DFT results

Cu6SeS3Cl4 [R3] by PBEsol+U (remark: doubtful: it includes the strain energy of another functional's geometry) -> energy of mixing from Cu3Se2Cl2 and Cu3S2Cl2 in the I213 structure -0.896 meV/atom